bare (0001)-oriented ruthenium surface, surface Ru atom (bonded to H and 9 Ru, and to C of the adsorbate; level with the adsorbate-free surface's top heavy atom) beside the adsorbed product of the step AlMe3 → AlMe2* + Me*, at a coverage of 0.99/nm² by RPBE ΔSCF on r²SCAN+rVV10 geometries (remark: its lab check passed, but had no case like this; the product may have lower forms) => Ru 3d5/2 core-level binding energy (CLBE, Fermi-level reference, aligned to one measured peak) 279.81 eV, E_B(Ru 3d5/2) − E_B(substrate Ru 3d5/2) -0.18 eV
bare RuAl(110), surface Ru atom (bonded to 6 Al and 4 Ru, and to Cl of the adsorbate; level with the adsorbate-free surface's top heavy atom; one of 2 alike) beside intact adsorbed MoO2Cl2, coverage 1.00 per nm² by PBEsol ΔSCF on r²SCAN+rVV10 geometries (remark: its lab check passed, but had no case like this; partly dissociated, with a bond stretched by over 18%; its calibration, in a metal, may not carry over; at best metastable, as a reacted form is lower) => Ru 3d5/2 core-level binding energy (CLBE, Fermi-level reference, aligned to one measured peak) 278.60 eV